DFT results

amorphous SiO2 (densified), one He atom; transition-state theory on rev-vdW-DF2 on r2SCAN+rVV10 geometries (remark: not checked against measurements; the glass is a bond-switching model; uncertain by an order of magnitude or more; a real film may be far more permeable); median log10 gas permeability over 5 cells (mol·m⁻¹·s⁻¹·Pa⁻¹, dilute limit, 25 °C) -22.8; median log10 gas permeability over 5 cells (mol·m⁻¹·s⁻¹·Pa⁻¹, dilute limit, 200 °C) -19.3; median log10 gas permeability over 5 cells (mol·m⁻¹·s⁻¹·Pa⁻¹, dilute limit, 400 °C) -17.5; median log10 gas permeability over 5 cells (mol·m⁻¹·s⁻¹·Pa⁻¹, dilute limit, 900 °C) -15.6
layer of N(ads) on Si-terminated hex-MoSi2(10-11), simulation cell of 1.07 nm² in the surface plane; optB88-vdW//rev-vdW-DF2 (remark: not checked against measurements); mean reaction energy per adsorbate for forming the adlayer from N2(g), at 0.9 nm⁻² -0.56 eV